Sc5Au (C2/m) | r²SCAN | mean bond length between the Au site and its 8 nearest neighbours: 2.891 Å